Computed values

r2SCAN+rVV10 gives a-Ge29Sb18Se53 (remark: a learned potential made the glass) a harmonic heat capacity at 500 K of 0.289 J/g·K and a harmonic heat capacity at 600 K of 0.291 J/g·K. r2SCAN+rVV10 predicts that a-Si0.77Ca0.23O0.674N0.73 (remark: a learned potential made the glass) has a harmonic heat capacity at 100 K of 0.231 J/g·K, a harmonic heat capacity at 150 K of 0.381 J/g·K, a harmonic heat capacity at 200 K of 0.508 J/g·K, a harmonic heat capacity at 250 K of 0.616 J/g·K, a harmonic heat capacity at room temperature of 0.705 J/g·K and a harmonic heat capacity at 400 K of 0.838 J/g·K. r2SCAN+rVV10 predicts that amorphous Zr60Bi40 oxide (remark: a learned potential made the glass) has a harmonic heat capacity at 100 K of 0.149 J/g·K, a harmonic heat capacity at 150 K of 0.218 J/g·K, a harmonic heat capacity at 200 K of 0.269 J/g·K, a harmonic heat capacity at 250 K of 0.306 J/g·K, a harmonic heat capacity at room temperature of 0.332 J/g·K and a harmonic heat capacity at 400 K of 0.364 J/g·K. r2SCAN+rVV10 predicts that amorphous Sn47Zn40In13 oxide (remark: a learned potential made the glass; this method failed its lab check; its conductivities tend to be low) has an Allen–Feldman thermal conductivity κAF at room temperature of 0.788 W m-1 K-1 and an α(300 K) of 0.310 mm²/s. DFT-r2SCAN predicts that Co50W50 amorphous alloy (remark: a learned potential made the glass; some cells are partly ordered) has a density ρ of 15.1 g/cm3. DFT-r2SCAN predicts that amorphous Co45B34Fe21 (remark: a learned potential made the glass) has a harmonic heat capacity at 500 K of 0.549 J/g·K and a harmonic heat capacity at 600 K of 0.563 J/g·K. r2SCAN+rVV10 predicts that amorphous 64HfO2–22SiO2–14ZrO2 (mol%) (remark: a learned potential made the glass) has a harmonic heat capacity at 500 K of 0.394 J/g·K and a harmonic heat capacity at 600 K of 0.409 J/g·K. r2SCAN+rVV10 gives amorphous Ge21Sb6Se73 (remark: a learned potential made the glass; this method failed its lab check; its conductivities tend to be low) an Allen-Feldman thermal conductivity at 600 K of 0.132 W m-1 K-1.